Calculated properties

Calculations on the H–Li complex (H_{i}–Li_{Ga}) in hexagonal GaN (charge 0, spin 1/2, about Cs symmetry, nucleus: Ga with 4 N at 1.92 to 1.94 Å, 1.94 Å from the atom with the most spin, mean of 2 alike) with r2SCAN on HSE06 geometries yield a ⁶⁹Ga nuclear quadrupole coupling eQV_zz/h of 11.4 MHz and an atomic spin population (Voronoi partitioning) of -0.007 electrons.
With DD-PBE0 on HSE06 geometries, we obtain for the N–Li complex (N_{O}–Li_{Ga}) in beta-Ga2O3 (charge 0, spin 1/2, on the O site with 3 Ga at a mean 1.91 Å and the Ga site with 6 O at a mean 2.00 Å, about C1 symmetry, nucleus: Ga with 3 O at 1.80 to 1.85 Å and 1 N at 1.94 Å, 1.94 Å from the atom with the most spin) a ⁶⁹Ga nuclear quadrupole coupling eQV_zz/h of -23.4 MHz and an atomic spin population (Voronoi partitioning) of -0.001 electrons.